First-principles data

Formula; Space group; System; Theory; Remark; Result
AuCu₂AlS₄; I4̄2m, tetragonal; zinc-for-aluminum substitution, 1 in 4; HSE06; -; density of states within about 0.4 eV of the Fermi level 0.477 states/eV per atom
hexagonal La2O2S; P-3m1; As substituting for S, under +3% of biaxial strain in the (0001) plane, 16.7% As; HSE06; -; "net spin moment of the cell 1 μB; largest spin moment on one atom 0.351 μB"
Ti6W3Co2Ni; Cmmm; -; PET-OMat-S (machine-learned potential); -; formation energy -0.20 eV/atom
TlAsTe₂ (112̄0); R3m, rhombohedral; 6.2 Å film; BEEF-vdW; -; ionization energy 4.95 eV
InAsF6; R-3; (11-20) surface, 15.2 Å film; HISS+SOC; -; ionization energy 8.49 eV
ordered Si₀.₂₅Ge₀.₇₅C; Amm2, orthorhombic; -; PET-OMat-S (machine-learned potential); -; "transverse speed of sound in a polycrystal 5.035 km/s; elastic Debye temperature 716.2 K"
ZrIrSn; P6̄2c, hexagonal; gallium-for-tin substitution, 1 in 12; PBEsol; -; density of states within about 0.4 eV of the Fermi level 0.382 states/eV per atom
Ti₂Ni₃Si₄ (112̄0); P3̄m1, trigonal; 3.8 Å film; HSE06; doubtful: it includes the strain energy of another functional's geometry; surface energy 1.77 J/m2